CuAg₂TeS₃I in Cm, No. 8
functional: PBEsol
ΔE_f: -0.13 eV/atom

GeBiSbTe₄ in C2/m, No. 12
functional: LDA
remark: doubtful: it includes the strain energy of another functional's geometry
ΔE_f: 0.00 eV/atom

ordered ZnS₀.₆Se₀.₄ in R3m, No. 160
functional: PET-MAD-S 1.6 (machine-learned potential)
ΔE_f: -0.95 eV/atom

TiSnS4 in I-4m2
functional: r2SCAN
remark: doubtful: it includes the strain energy of another functional's geometry
ΔE_f: -0.81 eV/atom

ordered In₀.₂₅Ga₀.₂₅Al₀.₅Sb in P1, No. 1, P1 ordering, 54% unlike pairs
functional: r2SCAN+D3(BJ)
remark: doubtful: it includes the strain energy of another functional's geometry
ΔE_f: -0.20 eV/atom

MoReS4 in P-6m2
functional: LDA
remark: doubtful: it includes the strain energy of another functional's geometry
ΔE_f: -0.76 eV/atom

CSi₃O₈ in Cmmm, No. 65
functional: MACE-MPA-0 (machine-learned potential)
ΔE_f: -1.83 eV/atom

Al₅N₂PAs₂ in R3m, No. 160
functional: PBE
ΔE_f: -0.49 eV/atom